Calculated properties

ScTeS [Cmcm], neutral Sc vacancy, 36-atom simulation cell
functional: r2SCAN
density of states within about 0.4 eV of the Fermi level: 0.223 states/eV per atom

ZrTe3 [P21/m]
functional: optB86b-vdW
density of states within about 0.4 eV of the Fermi level: 0.310 states/eV per atom